perovskite LuGaO3
functional: DFT (r2SCAN)
bulk over shear modulus: 2.17
longitudinal sound speed: 6.07 km/s
transverse sound speed: 3.24 km/s
mean sound speed: 3.62 km/s
Debye temperature: 490 K
minimum lattice thermal conductivity: 1.4 W/(m K)